Calculated properties

We ran r²SCAN on TlCu2TaS4 in Ama2 and found that its net spin moment is 0.00 μB/atom. We ran r²SCAN on LiMn3O6 in C2/m and found that its net spin moment is 0.00 μB/atom. When NbVInC in P-3m1 is calculated with GGA-PBEsol, the net spin moment is 0.00 μB/atom. We ran r²SCAN on SrIn3 in P6_3/mmc and found that its net spin moment is 0.00 μB/atom. We ran r²SCAN on BaU2O7 in I4_1/amd and found that its net spin moment is 0.00 μB/atom. When Ca2Rh3Au in R-3m is calculated with GGA-PBEsol, the net spin moment is 0.00 μB/atom. When Y5Zn2Sb in I4/mcm is calculated with r²SCAN, the net spin moment is 0.00 μB/atom. We ran r²SCAN on Ti2Al3 in P4/m and found that its net spin moment is 0.00 μB/atom.